DFT results

## dissociation of adsorbed CoH(PF₃)₄ into adsorbed Co(PF₃)₄ and H on Co(0001)
harmonic transition-state theory on r²SCAN+rVV10//rev-vdW-DF2 results
remark: the same calculation in rev-vdW-DF2 missed its lab check on barriers; it probably has a faster way to split
log10 of the forward rate constant in s⁻¹ (200 °C): 11.2
log10 of the forward rate constant in s⁻¹ (300 °C): 11.5
log10 of the forward rate constant in s⁻¹ (400 °C): 11.8
log10 of the backward rate constant in s⁻¹ (300 °C, per site at unit coverages): 3.1
log10 of the reaction probability per collision from the gas (300 °C): -0.2

## the reaction Al(EtCp)Cl* → AlCl* + (EtCp)* on Al-terminated Ni2Al3(10-11)
harmonic transition-state theory on RPBE//rev-vdW-DF2 results
remark: DFT didn't follow the whole path
log10 of the forward rate constant in s⁻¹ (200 °C): 8.5
log10 of the forward rate constant in s⁻¹ (300 °C): 9.4
log10 of the forward rate constant in s⁻¹ (400 °C): 10.1
log10 of the backward rate constant in s⁻¹ (300 °C, per site at unit coverages): 1.5

## reaction Zr(CH3)CpCl2* + H* → ZrCpCl2* + CH4* on Al-terminated D023-ZrAl3(110)
harmonic transition-state theory on r²SCAN+rVV10//rev-vdW-DF2 results
remark: the same calculation in rev-vdW-DF2 missed its lab check on barriers
log10 of the forward rate constant in s⁻¹ (200 °C, per site at unit coverages): 3.1
log10 of the forward rate constant in s⁻¹ (300 °C, per site at unit coverages): 4.8
log10 of the forward rate constant in s⁻¹ (400 °C, per site at unit coverages): 6.1
log10 of the backward rate constant in s⁻¹ (300 °C, per site at unit coverages): -2.6

## adsorbed Ta(CH₃)₃Cl₂ splitting into adsorbed Ta(CH₃)₂Cl₂ and adsorbed CH₃ on the Si-terminated (101̄2) facet of TaSi₂, precovered with 6.5 CH₃ nm⁻², slab area 1.53 × 10⁻¹⁴ cm² per cell
harmonic transition-state theory on optB88-vdW//rev-vdW-DF2 results
remark: the same calculation in rev-vdW-DF2 missed its lab check on clean surfaces' barriers; the surface itself rearranges; the layer rearranges into a higher form than its reference, and a lower one may exist; may be too fast, as any rise to the separated fragments isn't counted
log10 of the forward rate constant in s⁻¹ (200 °C): -8.1
log10 of the forward rate constant in s⁻¹ (300 °C): -5.3
log10 of the forward rate constant in s⁻¹ (400 °C): -3.3
log10 of the reaction probability per collision from the gas (300 °C, if the layer doesn't block it): -17.1

## reaction AlCl3* → AlCl2* + Cl* on Al-terminated RuAl(100) precovered with 2.5 Me-amd per nm², 1.61 nm² cell, Me-amd: N,N'-dimethylacetamidinate
harmonic transition-state theory on RPBE//rev-vdW-DF2 results
remark: the layer rearranges into a higher form than its reference, and a lower one may exist; the barrier may be too high, as the path starts above the reactants' lowest state; the saddle has no imaginary mode on a rigid slab; may be too fast, as any rise to the separated fragments isn't counted
log10 of the forward rate constant in s⁻¹ (200 °C): 6.3
log10 of the forward rate constant in s⁻¹ (300 °C): 7.4
log10 of the forward rate constant in s⁻¹ (400 °C): 8.1

## reaction Al(Me-amd)* → Al* + Me-amd* on Al/Cu-terminated θ-CuAl2(101), Me-amd: N,N'-dimethylacetamidinate
harmonic transition-state theory on optB88-vdW//rev-vdW-DF2 results
remark: the same calculation in rev-vdW-DF2 missed its lab check on barriers
log10 of the forward rate constant in s⁻¹ (200 °C): 6.3
log10 of the forward rate constant in s⁻¹ (300 °C): 7.3
log10 of the forward rate constant in s⁻¹ (400 °C): 8.0
log10 of the backward rate constant in s⁻¹ (300 °C, per site at unit coverages): 8.9

## surface dissociation step SiCl₃F* + * → SiCl₂F* + Cl* on Si/Ti-terminated Ti₅Si₃(0001)
harmonic transition-state theory on optB88-vdW//rev-vdW-DF2 results
remark: the same calculation in rev-vdW-DF2 missed its lab check on barriers; the program warned about an electronic state; the barrier may be too low, as DFT didn't follow the whole path
log10 of the forward rate constant in s⁻¹ (200 °C): 12.4
log10 of the forward rate constant in s⁻¹ (300 °C): 12.4
log10 of the forward rate constant in s⁻¹ (400 °C): 12.4
log10 of the backward rate constant in s⁻¹ (300 °C, per site at unit coverages): -4.5
log10 of the reaction probability per collision from the gas (300 °C): 0.0

## elementary step N₂O* → NO* + N* on PF₃-covered Ru(0001) with 2.9 preadsorbed PF₃ per nm², slab area 1.02 × 10⁻¹⁴ cm² per cell
harmonic transition-state theory on RPBE//rev-vdW-DF2 results
log10 of the forward rate constant in s⁻¹ (200 °C): 13.0
log10 of the forward rate constant in s⁻¹ (300 °C): 13.1
log10 of the forward rate constant in s⁻¹ (400 °C): 13.1
log10 of the backward rate constant in s⁻¹ (300 °C, per site at unit coverages): -7.0
log10 of the reaction probability per collision from the gas (300 °C, if the layer doesn't block it): -4.6

## dissociation of adsorbed CNH₂ into adsorbed CNH and H on Pt(111)
harmonic transition-state theory on r²SCAN+rVV10//rev-vdW-DF2 results
remark: the same calculation in rev-vdW-DF2 missed its lab check on barriers
log10 of the forward rate constant in s⁻¹ (200 °C): -0.7
log10 of the forward rate constant in s⁻¹ (300 °C): 1.6
log10 of the forward rate constant in s⁻¹ (400 °C): 3.2
log10 of the backward rate constant in s⁻¹ (300 °C, per site at unit coverages): 4.8

## reaction IrO(Cp)* → IrO* + (Cp)* on Ir(211)
harmonic transition-state theory on rev-vdW-DF2 results
remark: this method missed its lab check on barriers; an adsorbate's ring lies on the surface, and has nearly left its metal; no saddle, as the path falls straight to the products
log10 of the forward rate constant in s⁻¹ (200 °C): 13.0
log10 of the forward rate constant in s⁻¹ (300 °C): 13.1
log10 of the forward rate constant in s⁻¹ (400 °C): 13.1

## the reaction TaF* → Ta* + F* on Al-terminated Al3Ta(110) precovered with 8.6 F per nm², 1.4 nm² cell
harmonic transition-state theory on optB88-vdW//rev-vdW-DF2 results
remark: the same calculation in rev-vdW-DF2 missed its lab check on clean surfaces' barriers; the surface itself rearranges; the layer rearranges into a higher form than its reference, and a lower one may exist; the barrier may be too high, as the path starts above the reactants' lowest state; the saddle has no imaginary mode on a rigid slab; may be too fast, as any rise to the separated fragments isn't counted
log10 of the forward rate constant in s⁻¹ (200 °C): -9.8
log10 of the forward rate constant in s⁻¹ (300 °C): -5.9
log10 of the forward rate constant in s⁻¹ (400 °C): -3.1

## dissociation of adsorbed SiCl₂F₂ into adsorbed SiCl₂F and F on Ni/Si-terminated NiSi(010) (b < a < c setting)
harmonic transition-state theory on rev-vdW-DF2 results
remark: this method missed its lab check on barriers; the path may rise further; only an estimate, as no saddle converged
log10 of the forward rate constant in s⁻¹ (200 °C): 3.6
log10 of the forward rate constant in s⁻¹ (300 °C): 5.1
log10 of the forward rate constant in s⁻¹ (400 °C): 6.1
log10 of the backward rate constant in s⁻¹ (300 °C, per site at unit coverages): -2.9
log10 of the reaction probability per collision from the gas (300 °C): -8.6